{"formula": "SrB2S4", "sg": "P21/c", "xc": "r²SCAN", "shear modulus [GPa]": 27.8, "Young's modulus [GPa]": 70.6, "Poisson ratio": 0.27, "density [g/cm³]": 2.97, "hydrostatic bulk modulus [GPa]": 48.5, "universal anisotropy index": 0.88}
{"formula": "Pd4Cu3Zn", "sg": "I4/mmm", "xc": "r²SCAN", "interband ε2 (0.5 eV)": 15, "interband ε2 (0.75 eV)": 18, "interband ε2 (1 eV)": 22, "interband ε2 (1.25 eV)": 32, "interband ε2 (1.5 eV)": 28, "interband ε2 (2 eV)": 20}
{"formula": "K2Li14Zr3O14", "sg": "Immm", "xc": "r²SCAN", "bulk over shear modulus": 1.67, "longitudinal sound speed [km/s]": 7.11, "transverse sound speed [km/s]": 4.10, "mean sound speed [km/s]": 4.56, "Debye temperature [K]": 617, "minimum lattice thermal conductivity [W/(m K)]": 1.8}
{"formula": "C8H8N2Br2", "sg": "C2/m", "xc": "r2SCAN+rVV10", "hole mass (along b) [m_e]": 7.9, "hole mass (at 11° from the normal to the bc plane) [m_e]": 8.1, "hole mass (at 11° from c) [m_e]": 11}
{"formula": "(VO)2(SeO3)2·5H2O", "sg": "C2/c", "xc": "r2SCAN+U+rVV10", "electron mass (at 26° from the normal to the ab plane) [m_e]": 8.8}
{"formula": "Hf4C2Se", "sg": "R-3m", "xc": "r²SCAN", "calculated band gap [eV]": 0.00}
{"formula": "CsCuUS4", "sg": "P2_1/m", "xc": "r2SCAN+rVV10", "sizes of spin moments (with spin-orbit coupling, U) [μB]": 1.24, "net spin moment (with spin-orbit coupling) [μB per formula unit]": 1.17}
{"formula": "Sc5Ir6Al", "sg": "Immm", "xc": "r²SCAN", "shear modulus [GPa]": 92.5, "Young's modulus [GPa]": 239, "Poisson ratio": 0.29, "density [g/cm³]": 12.1, "hydrostatic bulk modulus [GPa]": 190, "universal anisotropy index": 0.03}
{"formula": "BaSn", "sg": "I4_1/amd", "xc": "r²SCAN", "wavelength (dip in reflectance) [nm]": 550, "reflectance (dip in reflectance) [%]": 40}
{"formula": "Ca2Ag2Au15", "sg": "R-3m", "xc": "r²SCAN", "absorption of a small sphere in water (400 to 700 nm) [μm²/μm³]": 30, "absorption of a small sphere in water (700 to 1350 nm) [μm²/μm³]": 3.6}
{"formula": "SrPd4As2", "sg": "Cmmm", "xc": "r²SCAN", "plasma frequency [eV]": 4.15, "rms Fermi velocity [×10⁵ m/s]": 5.54, "resistivity times mean free path [×10⁻¹⁶ Ω m²]": 16.6, "lowest plasma frequency [eV]": 4.05, "highest plasma frequency [eV]": 4.33, "resistivity times mean free path along best axis [×10⁻¹⁶ Ω m²]": 15.2}
{"formula": "MgAtBr", "sg": "C2/m", "xc": "r2SCAN+rVV10", "electron mass (at 5° from the normal to the bc plane) [m_e]": 0.25, "electron mass (across that direction) [m_e]": 0.22}